DFT results

## Pb2HfTiO6 (space group P4mm, no. 99)
rSCAN results
hole mass (harmonic mean over directions): 0.542 m_e

## WTe2, sheet
DFT-PBEsol results
hole mass (harmonic mean over directions): 0.419 m_e

## boron nitride (space group P63/mmc, no. 194), under biaxial strain of -1% in the (0001) plane
non-SCC DFTB+LJ (tight binding) results
remark: doubtful
hole mass (harmonic mean over directions): 0.928 m_e

## Ag2PbAsI (space group P3m1, no. 156)
DFT-PBE results
hole mass (harmonic mean over directions): 0.274 m_e
shear modulus (Hill average): 11.39 GPa
Young's modulus (Hill average): 30.48 GPa
elastic constant C11: 54.14 GPa
elastic constant C12: 24.41 GPa

## Mg2SnSiO6 (space group Cm, no. 8)
vdW-DF-cx results
remark: doubtful
hole mass (harmonic mean over directions): 5.545 m_e

## Ti2Si3C5 (space group P3m1, no. 156)
DFT-PBEsol results
remark: doubtful
hole mass (harmonic mean over directions): 0.883 m_e

## Hf2TiGeO8 (space group Cm, no. 8)
DFT (LDA) results
remark: doubtful
hole mass (harmonic mean over directions): 4.858 m_e

## rock-salt lead(II) selenide (space group Fm-3m, no. 225), under biaxial strain of +1.6% in the (001) plane
PW91 results
hole mass (harmonic mean over directions): 0.139 m_e
energy relative to the unstrained cell: 5.780 meV/atom
mean in-plane stress, positive in tension: 1.880 GPa
experiment: unstrained PbSe (Fm-3m): hole mass = 0.34 m_e (300 K)

## LaHfNO2 (space group Pmma, no. 51)
revTPSS results
hole mass (harmonic mean over directions): 0.575 m_e

## Sc2InGaS6 (space group R3, no. 146)
DFT-PBEsol results
hole mass (harmonic mean over directions): 0.516 m_e
shear modulus (Hill average): 27.99 GPa
Young's modulus (Hill average): 75.67 GPa
elastic constant C11: 128.1 GPa
elastic constant C12: 74.24 GPa

## Sr2CaHf2O7 (space group I4mm), at 3 GPa
DFT-PBE results
hole mass (harmonic mean over directions): 1.374 m_e

## In2GaAlO6 (space group Cm), +1% biaxial strain in the (001) plane
DFT (LDA) results
hole mass (harmonic mean over directions): 3.075 m_e

## InGaAlSb3 (space group P3m1, no. 156)
LAK results
hole mass (harmonic mean over directions): 0.110 m_e

## cubic lanthanum aluminum oxide (space group Pm-3m, no. 221), [110] axis strained uniaxially by -1.5%
DFT-PBE results
remark: doubtful
hole mass (harmonic mean over directions): 0.919 m_e

## Pb3ZrTi2O9 (space group Cm, no. 8), under biaxial strain of +1% in the (001) plane
WC results
hole mass (harmonic mean over directions): 0.552 m_e

## YInAlGaO6 (space group R3), -0.5% biaxial strain in the (0001) plane
r²SCAN+D3(BJ)-ATM results
hole mass (harmonic mean over directions): 2.280 m_e